ordered Ga0.2Al0.8P (Cm), -1% biaxial strain in the (001) plane by PET-OMAD-S+D3(BJ) (machine-learned potential) -> cell volume per atom 19.7 Å^3/atom
ordered Ge0.7Si0.3 (R3m), +0.5% biaxial strain in the (11-20) plane by Tersoff (force field) -> cell volume per atom 22.0 Å^3/atom
ordered NiGe0.5Si0.5 (P2_1), -0.5% biaxial strain in the (001) plane by DFT (PBEsol) -> cell volume per atom 11.9 Å^3/atom
potassium tantalum niobium sulfide (K2TaNbS6) (P4/mmm) by DFT-LDA -> cell volume per atom 21.8 Å^3/atom